First-principles data

single sulfur atom on the (0001) face of ruthenium by r2SCAN+rVV10 → d_min(adatom–Ru) at the lowest-energy adsorption site 2.30 angstrom, had at the global-minimum site (zero at the clean surface's outermost atom) 1.66 angstrom, Bader charge q in the most favorable site -0.50 e, absolute value of the Hirshfeld-projected spin moment on the adatom, most stable site 0.00 Bohr magnetons, relative energy of the hcp site with respect to the fcc site -0.122 eV
Zn-doped orthorhombic Pbcn HfO2 with 9.38% of cation sites doped and charge-compensating O vacancies on 4.69% of O sites, σ = 0, single SQS configuration, Hf29Zn3O61 by r2SCAN+rVV10 (remark: not checked against measurements) → energy relative to the polar o-phase (Pca2_1) 125.0 meV per formula unit
Cu (Fm-3m), Ru-C pair (Ru on Cu's site and interstitial C), 108-site supercell, 4.08 Å apart, sharing 1 host neighbour, C beside 6 Cu by DFT (r2SCAN) → V_rel(pair) − ΣV_rel(isolated defects) 0.0 Å3, maximum host-atom displacement 0.15 angstrom, QTAIM atomic charge q(Ru) -0.26 e, shortest ruthenium-copper distance 2.52 angstrom, off-center displacement of Ru 0.04 angstrom, QTAIM atomic charge q(C) -0.93 e
the reaction H2* → 2 H* on Rh(111) precovered with 13.9 H per nm², 1.01 nm² cell by r2SCAN+rVV10//rev-vdW-DF2 (remark: the same calculation in rev-vdW-DF2 missed its lab check on clean surfaces' barriers; the saddle is mainly another motion than the bond's breaking; the slab's lower magnetic state isn't used) → forward activation barrier from the adsorbed reactant 0.00 eV, reverse barrier height, Eb,rev, from products at infinite separation on the surface 0.81 eV, TS energy vs. gas-phase reactant -0.38 eV, ETS(covered) − ETS(clean), both relative to the gas phase 0.26 eV
isolated system of one neutral ruthenium atom and one neutral tungsten atom, lowest-energy state found, with respect to the isolated atoms by scalar-relativistic CCSD(T) (remark: not checked against measurements; lacks spin-orbit coupling, which matters here; less sure, as one determinant describes the pair poorly) → interatomic potential at 1.1 Å 129.3 eV, interatomic potential at 2 Å -4.106 eV
surface reaction CH2CH(ad) → CH2(ad) + CH(ad) on Si-terminated MoSi2(10-11) (hexagonal phase) by rev-vdW-DF2 (remark: this method missed its lab check) → forward activation barrier from the adsorbed reactant 1.01 eV
Si(100)-(2×1), with one H on each dimer atom, C atom (in C8H11O2Si; bonded to H and 2 C; one of 5 alike) of the adsorbed product of the step Si-H* + SiPh(OMe)3 → Si-SiPh(OMe)2* + MeOH, coverage 0.85 per nm² by HSE06 ΔSCF on r2SCAN+rVV10 geometries (remark: not checked against measurements; the product may have lower forms; less sure, as electrons probably drifted into a level that the hole pulls down) → core-level C 1s binding-energy shift (relative to C bonded to H and 2 C in gaseous SiPh(OMe)3, 1.39 and 1.40 Å from its heavy neighbours) -0.80 eV
the gas-phase reaction GaMeF2 → GaF2 + Me by ωB97M-V//PBE0-D3(BJ) (remark: not checked against measurements) → DH_298 (bond dissociation enthalpy) 325.9 kJ mol⁻¹, ΔGr at 298 K and 1 bar 282 kJ mol⁻¹, ΔGr at 500 K and 1 bar 251 kJ mol⁻¹, ΔGr at 700 K and 1 bar 220 kJ mol⁻¹